First-principles data

La2VZnN in No. 123 | r2SCAN | unscreened plasma energy of free electrons 2.93 eV | least unscreened plasma energy over polarisations 2.85 eV | lowest plasmon 11.98 eV | sunlight absorbed by an opaque piece 45 % | daylight through a 10 nm film 24 % | width of hyperbolic range 0.00 eV
Au6Sn2Sb in C2/m | r2SCAN | unscreened plasma energy of free electrons 6.26 eV | least unscreened plasma energy over polarisations 5.16 eV | lowest plasmon 10.34 eV | plasmonic quality −ε1/ε2 at 633 nm 0.75 | sunlight absorbed by an opaque piece 24 % | daylight through a 10 nm film 18 %
Ti4GeC2Sb in No. 187 | r2SCAN | unscreened plasma energy of free electrons 4.69 eV | least unscreened plasma energy over polarisations 2.91 eV | lowest plasmon 17.06 eV | sunlight absorbed by an opaque piece 44 % | daylight through a 10 nm film 27 % | width of hyperbolic range 0.00 eV
Zr3Ni2AuZn3 in No. 189 | r2SCAN | unscreened plasma energy of free electrons 3.49 eV | least unscreened plasma energy over polarisations 2.47 eV | lowest plasmon 14.03 eV | sunlight absorbed by an opaque piece 42 % | daylight through a 10 nm film 16 % | width of hyperbolic range 0.00 eV
HfNi4Zn in No. 216 | r2SCAN | unscreened plasma energy of free electrons 3.55 eV | lowest plasmon 14.30 eV | plasmonic quality −ε1/ε2 at 633 nm 0.44 | sunlight absorbed by an opaque piece 37 % | daylight through a 10 nm film 29 % | mean interband ε2 from 800 to 2500 nm 58
Fe2IrGe in No. 216 | r2SCAN | unscreened plasma energy of free electrons 5.55 eV | lowest plasmon 9.05 eV | plasmonic quality −ε1/ε2 at 633 nm 0.20 | sunlight absorbed by an opaque piece 42 % | daylight through a 10 nm film 22 % | mean interband ε2 from 800 to 2500 nm 20
NiPtCuGa in No. 216 | r2SCAN | unscreened plasma energy of free electrons 6.34 eV | lowest plasmon 14.54 eV | plasmonic quality −ε1/ε2 at 633 nm 0.12 | sunlight absorbed by an opaque piece 37 % | daylight through a 10 nm film 27 % | mean interband ε2 from 800 to 2500 nm 20
Ba4Pt2Cl in No. 166 | r2SCAN+rVV10 | unscreened plasma energy of free electrons 2.38 eV | least unscreened plasma energy over polarisations 1.06 eV | lowest plasmon 5.99 eV | plasmonic quality −ε1/ε2 at 633 nm 0.26 | sunlight absorbed by an opaque piece 61 % | daylight through a 10 nm film 75 %
SrAuIn4 in No. 51 | r2SCAN | unscreened plasma energy of free electrons 4.75 eV | least unscreened plasma energy over polarisations 4.45 eV | lowest plasmon 10.62 eV | plasmonic quality −ε1/ε2 at 633 nm 0.50 | sunlight absorbed by an opaque piece 27 % | daylight through a 10 nm film 16 %
Sc2TiZn6 in No. 191 | r2SCAN | unscreened plasma energy of free electrons 4.54 eV | least unscreened plasma energy over polarisations 3.66 eV | lowest plasmon 14.34 eV | plasmonic quality −ε1/ε2 at 633 nm 0.29 | sunlight absorbed by an opaque piece 43 % | daylight through a 10 nm film 32 %
Ba2IrZn3Sn4 in P-4m2 | r2SCAN | unscreened plasma energy of free electrons 4.46 eV | least unscreened plasma energy over polarisations 2.37 eV | lowest plasmon 11.40 eV | plasmonic quality −ε1/ε2 at 633 nm 0.27 | sunlight absorbed by an opaque piece 39 % | daylight through a 10 nm film 30 %
Zr2NbRu3 in No. 65 | r2SCAN | unscreened plasma energy of free electrons 4.67 eV | least unscreened plasma energy over polarisations 3.86 eV | lowest plasmon 11.59 eV | sunlight absorbed by an opaque piece 42 % | daylight through a 10 nm film 17 % | width of hyperbolic range 0.00 eV
Sc4RuGa3 in No. 25 | r2SCAN | unscreened plasma energy of free electrons 3.13 eV | least unscreened plasma energy over polarisations 1.65 eV | lowest plasmon 14.13 eV | plasmonic quality −ε1/ε2 at 633 nm 0.16 | sunlight absorbed by an opaque piece 43 % | daylight through a 10 nm film 30 %
Ca2Ag2In in No. 127 | r2SCAN | unscreened plasma energy of free electrons 4.69 eV | least unscreened plasma energy over polarisations 4.33 eV | lowest plasmon 10.49 eV | plasmonic quality −ε1/ε2 at 633 nm 0.83 | sunlight absorbed by an opaque piece 29 % | daylight through a 10 nm film 36 %
V3Mo2Ru in No. 65 | r2SCAN | unscreened plasma energy of free electrons 5.75 eV | least unscreened plasma energy over polarisations 5.70 eV | lowest plasmon 11.02 eV | sunlight absorbed by an opaque piece 35 % | daylight through a 10 nm film 13 % | width of hyperbolic range 0.00 eV
Zr6Pt7Al16 in No. 225 | r2SCAN | unscreened plasma energy of free electrons 2.73 eV | sunlight absorbed by an opaque piece 49 % | daylight through a 10 nm film 21 % | mean interband ε2 from 800 to 2500 nm 22
Ti2CrNi9 in P4/mmm | r2SCAN | unscreened plasma energy of free electrons 2.65 eV | least unscreened plasma energy over polarisations 2.08 eV | lowest plasmon 10.96 eV | sunlight absorbed by an opaque piece 36 % | daylight through a 10 nm film 10 % | width of hyperbolic range 0.00 eV
Rh4GeAs3 in No. 6 | r2SCAN | unscreened plasma energy of free electrons 3.01 eV | least unscreened plasma energy over polarisations 2.21 eV | lowest plasmon 20.97 eV | sunlight absorbed by an opaque piece 49 % | daylight through a 10 nm film 21 % | width of hyperbolic range 0.00 eV
Ti2CuN in No. 63 | r2SCAN | unscreened plasma energy of free electrons 3.28 eV | least unscreened plasma energy over polarisations 2.66 eV | lowest plasmon 14.80 eV | plasmonic quality −ε1/ε2 at 633 nm 0.02 | sunlight absorbed by an opaque piece 43 % | daylight through a 10 nm film 25 %
MgAl in I41/a | r2SCAN | unscreened plasma energy of free electrons 4.97 eV | least unscreened plasma energy over polarisations 4.35 eV | lowest plasmon 13.13 eV | plasmonic quality −ε1/ε2 at 633 nm 0.72 | sunlight absorbed by an opaque piece 24 % | daylight through a 10 nm film 10 %
MgCuIn2 in No. 99 | r2SCAN | unscreened plasma energy of free electrons 8.91 eV | least unscreened plasma energy over polarisations 8.34 eV | lowest plasmon 11.50 eV | plasmonic quality −ε1/ε2 at 633 nm 2.2 | sunlight absorbed by an opaque piece 13 % | daylight through a 10 nm film 18 %
Sc2Cu2Sb in No. 127 | r2SCAN | unscreened plasma energy of free electrons 3.05 eV | least unscreened plasma energy over polarisations 2.36 eV | lowest plasmon 14.82 eV | sunlight absorbed by an opaque piece 44 % | daylight through a 10 nm film 23 % | width of hyperbolic range 0.00 eV
Zr2CuSi2 in No. 12 | r2SCAN | unscreened plasma energy of free electrons 3.26 eV | least unscreened plasma energy over polarisations 2.86 eV | lowest plasmon 18.02 eV | sunlight absorbed by an opaque piece 48 % | daylight through a 10 nm film 24 % | width of hyperbolic range 0.00 eV
Er2Ni2Al in No. 71 | r2SCAN | unscreened plasma energy of free electrons 4.10 eV | least unscreened plasma energy over polarisations 2.80 eV | lowest plasmon 14.73 eV | plasmonic quality −ε1/ε2 at 633 nm 0.13 | sunlight absorbed by an opaque piece 39 % | daylight through a 10 nm film 26 %
YAu3Al2 in No. 65 | r2SCAN | unscreened plasma energy of free electrons 5.71 eV | least unscreened plasma energy over polarisations 5.34 eV | lowest plasmon 12.40 eV | plasmonic quality −ε1/ε2 at 633 nm 0.15 | sunlight absorbed by an opaque piece 39 % | daylight through a 10 nm film 31 %
SrCa2Pd7B2 in No. 166 | r2SCAN | unscreened plasma energy of free electrons 2.94 eV | least unscreened plasma energy over polarisations 2.46 eV | plasmonic quality −ε1/ε2 at 633 nm 0.14 | sunlight absorbed by an opaque piece 41 % | daylight through a 10 nm film 27 % | width of hyperbolic range 0.00 eV
Mg5Ag in No. 123 | r2SCAN | unscreened plasma energy of free electrons 7.30 eV | least unscreened plasma energy over polarisations 7.20 eV | lowest plasmon 10.19 eV | plasmonic quality −ε1/ε2 at 633 nm 2.3 | sunlight absorbed by an opaque piece 13 % | daylight through a 10 nm film 22 %
La3Au2Zn in No. 65 | r2SCAN | unscreened plasma energy of free electrons 4.41 eV | least unscreened plasma energy over polarisations 4.13 eV | lowest plasmon 11.78 eV | plasmonic quality −ε1/ε2 at 633 nm 0.31 | sunlight absorbed by an opaque piece 37 % | daylight through a 10 nm film 28 %
TiSnSb in No. 70 | r2SCAN | unscreened plasma energy of free electrons 3.27 eV | least unscreened plasma energy over polarisations 2.78 eV | lowest plasmon 16.42 eV | sunlight absorbed by an opaque piece 43 % | daylight through a 10 nm film 19 % | width of hyperbolic range 0.00 eV
ErZn12 in No. 139 | r2SCAN | unscreened plasma energy of free electrons 5.94 eV | least unscreened plasma energy over polarisations 5.18 eV | lowest plasmon 12.39 eV | sunlight absorbed by an opaque piece 31 % | daylight through a 10 nm film 10 % | width of hyperbolic range 0.00 eV
Li3Mg4Cu in P4/mmm | r2SCAN | unscreened plasma energy of free electrons 6.99 eV | least unscreened plasma energy over polarisations 6.51 eV | lowest plasmon 10.58 eV | plasmonic quality −ε1/ε2 at 633 nm 1.1 | sunlight absorbed by an opaque piece 22 % | daylight through a 10 nm film 29 %
BaAu10Al2 in No. 69 | r2SCAN | unscreened plasma energy of free electrons 4.27 eV | least unscreened plasma energy over polarisations 3.89 eV | plasmonic quality −ε1/ε2 at 633 nm 0.67 | sunlight absorbed by an opaque piece 30 % | daylight through a 10 nm film 24 % | width of hyperbolic range 0.00 eV